Within r²SCAN, La6Ag5Au (#65) is found to have a density of states at the Fermi energy of 0.80 per eV per atom.
Within r²SCAN, NiSn (#191) is found to have a density of states at the Fermi energy of 0.61 per eV per atom.
Within r²SCAN, Sc3ZrSn2C2 (P3m1) is found to have a density of states at the Fermi energy of 0.38 per eV per atom.
LaCu2Zn (#62) was studied in r²SCAN, where its density of states at the Fermi energy equals 0.48 per eV per atom.
Ti2NiAs2 (P63/mmc) was studied in r²SCAN, where its density of states at the Fermi energy equals 0.27 per eV per atom.
Within r²SCAN, Pd6BP (#148) is found to have a density of states at the Fermi energy of 0.47 per eV per atom.
Within r²SCAN, YbNi2P2 (#139) is found to have a density of states at the Fermi energy of 0.54 per eV per atom.
Within r2SCAN+U, MnAm2SbO7 (#74) is found to have a density of states at the Fermi energy of 0.39 per eV per atom.
Within r²SCAN, YNiIrSi2 (#119) is found to have a density of states at the Fermi energy of 0.34 per eV per atom.
TiNi12Si3 (P4/mmm) was studied in r²SCAN, where its density of states at the Fermi energy equals 0.46 per eV per atom.
Within r²SCAN, LaHf2CuP4 (#63) is found to have a density of states at the Fermi energy of 0.15 per eV per atom.
Within r²SCAN, Ba3Pd2O7 (I4/mmm) is found to have a density of states at the Fermi energy of 0.56 per eV per atom.